Computed values

[DFT-r2SCAN] Ti3NbCu3 (R3m, No. 160): density = 6.655 g/cm³, mean distance to the nearest neighbour = 2.644 Å, lattice constant a = 2.830 Å, lattice constant c = 46.10 Å, mean distance from the Nb site to its 12 nearest neighbours = 2.916 Å
[DFT-r2SCAN] CaBiTe2Br (C2/m): calculated smallest direct gap = 1.795 eV
[DFT-r2SCAN] NiAsO2 (P1, No. 1), nonmagnetic calculation: density of states within about 0.4 eV of the Fermi level = 0.369 states/eV per atom, energy relative to the ferromagnetic start = 336.5 meV per Ni atom
[MACE-MPA-0 (machine-learned potential)] Cu2CdSiSe2Te2 (Fmm2, No. 42): shear modulus (Hill average) = 18.72 GPa, Young's modulus (Hill average) = 49.88 GPa, Poisson's ratio (Hill average) = 0.332, longitudinal speed of sound in a polycrystal = 3.704 km/s, transverse speed of sound in a polycrystal = 1.857 km/s, elastic Debye temperature = 209.3 K
[WC] BeTe (F-43m, No. 216), uniaxial [110] strain of +2.4%, laterally clamped: hole mass (harmonic mean over directions) = 0.285 m_e
[DFT-HSE06] L12 ScIr3, external pressure of 2 GPa: density of states within about 0.2 eV of the Fermi level = 0.785 states/eV per atom, mean Fermi velocity = 4.609 10⁵ m/s, shear modulus (Hill average) = 150.5 GPa, Young's modulus (Hill average) = 382.9 GPa, elastic constant C11 = 408.9 GPa, elastic constant C12 = 216.2 GPa
[DFT-HSE06] Sr2MgTe3 (P-3m1, No. 164), P3m1 ordering, 33% unlike pairs: calculated band gap = 2.41 eV
[OFR2] C2H10N2OTe3W (P2_1/c, No. 14): mean electron effective mass = 1.85 m_e
[SevenNet-l3i5 (machine-learned potential)] Li3UO4 (P2/c): transverse speed of sound in a polycrystal = 2.175 km/s, elastic Debye temperature = 324.4 K
[DFT-PBEsol] PbCd4Te5 (Imm2, No. 44): formation energy = -0.30 eV/atom
[evGW0@r²SCAN] Ag2HgSiS4 (Pmn21), -1.5% biaxial strain in the (001) plane: onset of strong absorption (10 per μm) = 3.041 eV, reflectance at 589 nm = 21.53 %, refractive index at 589 nm = 2.730, extinction coefficient at 589 nm = 0.047, refractive index at 193 nm = 2.455, extinction coefficient at 193 nm = 1.460
[MACE-MPA-0 (machine-learned potential)] LaCaPO (R-3m, No. 166): elastic constant C44 = 49.89 GPa, Poisson's ratio (Hill average) = 0.297, longitudinal speed of sound in a polycrystal = 5.110 km/s, transverse speed of sound in a polycrystal = 2.748 km/s, elastic Debye temperature = 323.1 K
[DFT-r2SCAN] ScV2B6 (P6/mmm, No. 191), P6/mmm ordering, 42% unlike pairs: density of states within about 0.4 eV of the Fermi level = 0.290 states/eV per atom, energy relative to the P6/mmm order with 50% unlike pairs = -17.71 meV/atom
[DFT-HSE06] epsilon-Fe, uniaxial [1-100] strain of +3%, laterally clamped: density of states within about 0.2 eV of the Fermi level = 0.847 states/eV per atom, mean Fermi velocity = 5.008 10⁵ m/s, energy relative to the unstrained cell = 16.85 meV/atom, uniaxial stress, positive in tension = 17.63 GPa
[PBEsol+DMFT] FeAsO4 (C2, No. 5), cell parameters taken from FePO4: largest lasting moment of a d shell in the paramagnet = 4.677 μB, largest instantaneous moment of a d shell = 4.706 μB
[WC] Ni5Pd (P4/mmm), no spin (remark: doubtful: it includes the strain energy of another functional's geometry): energy relative to the ferromagnetic start = 48.27 meV per Ni atom